Compound, System, Functional, Remark, Infrared band strength per cell for out-of-plane polarisation [km/mol]
α-cristobalite SiO2(101) with 4.9 single silanols per nm², "band of the bend of OH bonded to Si (the lower in wavenumber of 2 such; 2 modes per cell) at the reacting site before the step O-Ru(C5H5)* + HCOOH → O-Ru(O2CH)* + CpH (earlier: RuCp2 binds at O-H and loses Cp as CpH), 1.6 nm² cell", rev-vdW-DF2, not checked against measurements, 53